Computed values

Within HSE06 with spin-orbit coupling where it matters, at 300 K, ZnInGaP4H4 (space group I-4) is found to have a density of states effective mass of holes calculated with the HSE06 hybrid functional of 1.64 m_e. Within HSE06 with spin-orbit coupling where it matters, at 300 K, CdBeSe2 (space group Pna2_1) (carriers: holes) is found to have a density of states effective mass of holes calculated with the HSE06 hybrid functional of 0.68 m_e. AgBeAlTe3 (space group P2_1) (carriers: holes) was studied in HSE06 with spin-orbit coupling where it matters, at 300 K, where its density of states effective mass of holes calculated with the HSE06 hybrid functional equals 0.53 m_e. Within HSE06 with spin-orbit coupling where it matters, at 300 K, Sr2BiI (space group R-3m) is found to have a density of states effective mass of holes calculated with the HSE06 hybrid functional of 0.42 m_e. Mg6As3P (space group Ia-3) (carriers: holes) was studied in HSE06 with spin-orbit coupling where it matters, at 300 K, where its density of states effective mass of holes calculated with the HSE06 hybrid functional equals 1.90 m_e.